First-principles data

According to RPBE on r²SCAN geometries, a lattice W atom given an initial recoil energy in WSe₂ (2H polytype, 6-fold Se-coordinated, 150-atom supercell at 0 K, r2SCAN+rVV10 lattice constants, recoil ~3° off a bond axis, pointing towards that neighbour, 3° from the nearest bond direction, 131° from the c axis, impact parameter 0.1 Å to the Se atom 2.5 Å ahead, single trajectory at a 17.2 eV recoil) (remark: not checked against measurements) has a trajectory maximum of E_pot − E_pot(perfect crystal) of 14.61 eV. According to r2SCAN, a lattice Ga atom given an initial recoil energy in GaN (P6₃mc) (wurtzite lattice, 4 N nearest neighbours, simulation cell of 192 atoms at 0 K, initial velocity at roughly 3° to [101̄0] and 59° to the direction towards a bonded neighbour, along a line passing 0.6 Å from the N atom 3.7 Å in front, a single 51.4 eV recoil event) (remark: not checked against measurements) has a trajectory maximum of E_pot − E_pot(perfect crystal) of 39.05 eV. According to r²SCAN molecular dynamics, a lattice In atom given an initial recoil energy in InP (F4̄3m) (single 10.9 eV recoil event, 4 P nearest neighbours, 144-atom supercell at 0 K, initial velocity ~3° from [1̄1̄1̄] and 68° from the vector to one of those neighbours, aimed to miss the P atom 4.4 Å ahead by 2.2 Å) (remark: may be off, as a trajectory didn't conserve energy well) has a PE at 75.08 fs, referenced to the perfect lattice of 5.95 eV, a PE at 110.77 fs, referenced to the perfect lattice of 6.75 eV, a PE at 168.17 fs, referenced to the perfect lattice of 7.69 eV, a PE at 251.65 fs, referenced to the perfect lattice of 9.15 eV, a PE at 371.65 fs, referenced to the perfect lattice of 7.18 eV and a PE at 559.49 fs, referenced to the perfect lattice of 7.16 eV. At the r²SCAN molecular dynamics level, a lattice O atom given an initial recoil energy in ZnGaInO₄ (layered, Ga/Zn ordering, b < a < c, PKA with 2 Ga and 2 Zn nearest neighbours, 182 atoms at 0 K, fired in the [0.54 1 0.46] direction, 52° from the closest bond, track passing 1.1 Å from the In atom 4.6 Å ahead, one simulation of a 14.3 eV kick) (remark: may be off, as a trajectory didn't conserve energy well; may depend on the k-points and the cell's size) shows a PE at 2.57 fs, referenced to the perfect lattice of 0.71 eV, a PE at 4.29 fs, referenced to the perfect lattice of 1.76 eV, a PE at 6.03 fs, referenced to the perfect lattice of 2.86 eV, a PE at 8.78 fs, referenced to the perfect lattice of 3.82 eV, a PE at 12.74 fs, referenced to the perfect lattice of 4.59 eV and a PE at 19.26 fs, referenced to the perfect lattice of 6.67 eV. According to r²SCAN molecular dynamics, a lattice Si atom given an initial recoil energy in SiO₂ (α-quartz prototype, PKA CN = 4 (O), N = 180 atoms, T = 0 K, v0 along [-0.41 0.18 0.24 -1], 51° to a PKA→neighbor bond, impact parameter b = 1.2 Å for O 1.1 Å downrange, E_PKA = 32.6 eV, single run) has a PE at 37.91 fs, referenced to the perfect lattice of 23.02 eV, a PE at 56.02 fs, referenced to the perfect lattice of 24.08 eV, a PE at 84.11 fs, referenced to the perfect lattice of 22.88 eV, a PE at 124.62 fs, referenced to the perfect lattice of 21.04 eV, a PE at 184.76 fs, referenced to the perfect lattice of 17.97 eV and a PE at 275.79 fs, referenced to the perfect lattice of 16.41 eV. At the r²SCAN molecular dynamics level, a lattice O atom given an initial recoil energy in Si₂N₂O (sinoite structure, axes c < b < a, PKA bonded to 2 Si, 200-atom supercell, 0 K, recoil about 3° off the line of one of its bonds, towards that neighbour, 3° from the nearest bond direction, 84° from the c axis, impact parameter 0.1 Å to the Si atom 1.6 Å ahead, single trajectory at 51.4 eV PKA energy) (remark: the pseudopotentials are a few % off in the closest collision) shows a PE at 2.72 fs, referenced to the perfect lattice of 23.37 eV, a PE at 3.69 fs, referenced to the perfect lattice of 35.00 eV, a PE at 5.53 fs, referenced to the perfect lattice of 12.34 eV, a PE at 8.25 fs, referenced to the perfect lattice of 6.36 eV, a PE at 12.44 fs, referenced to the perfect lattice of 8.79 eV and a PE at 18.46 fs, referenced to the perfect lattice of 17.30 eV. At the HSE06 on r²SCAN geometries level, a lattice C atom given an initial recoil energy in SiC (F4̄3m) (184-atom simulation box at 0 K, one trajectory at recoil energy 35.7 eV, 4 bonded Si neighbours, knock-on along [-0.2 -1 -0.57] at 29° to the direction towards one of them, Si atom 1.6 Å forward along the recoil axis and 0.9 Å off it) (remark: not checked against measurements) shows a trajectory maximum of E_pot − E_pot(perfect crystal) of 27.93 eV. At the r²SCAN molecular dynamics level, a recoiling S atom in WS2 (2H polytype, bonded to 3 W, 150-atom cell at 0 K, at r2SCAN+rVV10's lattice, kicked along [0.7 0.3 -1 0.48], 31° from pointing at a bonded neighbour, on a line that passes 0.8 Å from the S atom 4.4 Å ahead, one trajectory after a recoil of 56.3 eV) shows a PE at 442.96 fs, referenced to the perfect lattice of 28.12 eV, a PE at 663.37 fs, referenced to the perfect lattice of 23.34 eV and a PE at 996.73 fs, referenced to the perfect lattice of 17.82 eV. At the r²SCAN molecular dynamics level, a recoiling Ga atom in GaSb (F-43m) (bonded to 4 Sb, 144-atom cell at 0 K, kicked along [0.27 -0.77 1], 48° from pointing at a bonded neighbour, on a line that passes 1.1 Å from the Ga atom 4.2 Å ahead, one trajectory after a recoil of 7.57 eV) shows a PE at 5.19 fs, referenced to the perfect lattice of 0.20 eV, a PE at 7.68 fs, referenced to the perfect lattice of 0.41 eV, a PE at 12.78 fs, referenced to the perfect lattice of 0.99 eV, a PE at 18.13 fs, referenced to the perfect lattice of 1.67 eV, a PE at 26.81 fs, referenced to the perfect lattice of 2.37 eV and a PE at 39.38 fs, referenced to the perfect lattice of 2.48 eV. According to PBEsol on r²SCAN geometries, a lattice As atom given an initial recoil energy in GaInAs₂ (zinc blende, CuAu-type order, NN shell 2 Ga + 2 In, N = 144 atoms, 0 K, recoil at ~3° to [111] and 70° to the nearest bond, impact parameter 2.2 Å w.r.t. the As atom 3.3 Å ahead, one trajectory, E_recoil = 9.95 eV) (remark: not checked against measurements) has a trajectory maximum of E_pot − E_pot(perfect crystal) of 7.43 eV. At the r2SCAN level, a lattice Hf atom given an initial recoil energy in HfO₂ (monoclinic baddeleyite, a < b < c, β = 99°, 7-fold coordinated by O, 192-atom cell at 0 K, recoil about 3° off [010] and 38° from the nearest bond direction, path passing 1.3 Å from the O atom 1.6 Å ahead, single trajectory at 42.8 eV recoil energy) (remark: not checked against measurements) shows a trajectory maximum of E_pot − E_pot(perfect crystal) of 29.35 eV.